Crystal  Space group  System  Functional  Remark  Result  measured
AlY3O6  R3  at 3 GPa  PBEsol  -  mean electron mass 0.56 m_e  -
RuNi2Pt2Pd  I4mm  -  HSE06  -  net moment 0.44 μB/atom  -
Ca3PbSe4  Imma  -  PET-OMat-S (machine-learned potential)  -  volume 27.5 Å³/atom  -
Ni5PdFe2  Pmmm  -  EAM (force field)  without LO-TO splitting  top optical phonon 296 cm-1  -
Be2Hg2MgTe5  R3m  -  PBEsol  -  mean electron mass 0.08 m_e  -
ReMnSr2O6  Fm-3m  at 8 GPa  r2SCAN  doubtful  volume 11.6 Å³/atom  -
Ga2Hf2C  R-3m  -  PBEsol  -  lowest optical phonon at the zone centre (negative if imaginary) 70.20 cm⁻¹  -
Bi2SnHf6  P-62m  -  PET-OMat-S (machine-learned potential)  -  volume 23.2 Å³/atom  -
Ga2SeTe2  Imm2  +0.75% uniaxial strain along [100]  HSE06  -  volume 30.5 Å³/atom  -
SiGe  Pnnm  on the lattice of SiSn  mBJ  doubtful: the gap is so narrow that the bands may be crossed or inverted  calculated smallest direct gap 0.126 eV  -
θ-CuAl2  I4/mcm  -2.25% uniaxial strain along [100], other dimensions held  HSE06  -  calculated band gap 0.00 eV  unstrained CuAl2 (CuAl2 type, I4/mcm): band gap 0 eV (a metal, no gap)
Al4NP2Sb  Pmm2  on the lattice of Ga4NP2Sb  r2SCAN  -  density of states within about 0.2 eV of the Fermi level 0.079 states/eV per atom  -